Calculated properties

* S substituting for Si at the Σ9 (221)[1-10] symmetric tilt grain boundary in fluorite CoSi2, on the Si site under the strongest compression, 1 solute/1.27 nm²: r²SCAN (remark: not checked against measurements) energy change on moving the solute from a substitutional site in bulk CoSi2 to the segregation site -0.34 eV
* Cl substituting for Co at the coincidence interface of Si-terminated CoSi2(111) with N-terminated WC-type TaN(0001), solute substitution for Co at a distance of 1.1 Å from the interface plane, one solute per 0.86 nm², 7:12 surface-cell coincidence, 10.9° rotation, strain on TaN -2.2% and -2.2%: r²SCAN (remark: not checked against measurements; an idealized interface, with no sites tried inside the TaN; a lower structure may exist; the clean interface may be only metastable) energy change on moving the solute from a substitutional site in bulk CoSi2 to the segregation site -1.44 eV